rev-vdW-DF2 predicts that C2HgN2Se2 (C2/m) (at 0.5 GPa) has an electron effective mass of 0.69 mₑ.

SevenNet-0 (machine-learned potential) predicts that rhombohedral Al7P5Sb2 (R3m) has an E_form of -0.5 eV atom⁻¹.

HSE06 gives tetragonal BaCuPS4 (I-4) a cell volume per atom of 27 Å³/atom.

PBEsol gives rhombohedral TaMoSi2 (R-3m) a cell volume per atom of 16 Å³/atom.

PBEsol gives trigonal ordered Cd0.625Hg0.375S (P3m1) (biaxial ε∥ = -0.8%, (11-20) plane) a cell volume per atom of 25 Å³/atom.

HSE06 predicts that hexagonal Ti2PtCuAl2 (P-6m2) (-0.8% [1-100] uniaxial strain) has a density of states within about 0.2 eV of the Fermi energy of 0.565 states/eV per atom, a strain energy Es of 0.677 meV per atom and a stress along the uniaxial loading direction (positive for tension) of -1.773 GPa.

r2SCAN predicts that tetragonal ZrSeS (P-4m2) has a cell volume per atom of 25 Å³/atom.

PBEsol gives monoclinic CaV2O6 (C2/m) (-1% [010] uniaxial strain) a strain energy Es of 0.519 meV per atom and a stress along the uniaxial loading direction (positive for tension) of -1.401 GPa.